Q: What does r2SCAN+D3(BJ) give for K2SrSnS4 (space group I-42m) (-4.5% biaxial strain in the (001) plane, other dimensions held)?
A: The computed band gap is 2.9 eV.

Q: What does r2SCAN give for orthorhombic BaAlGaSe4 (space group Ama2, #40) (+3% uniaxial strain along [001], other dimensions held)?
A: The energy relative to the unstrained cell is 6.562 meV/atom and the uniaxial stress, positive in tension is 2.373 GPa.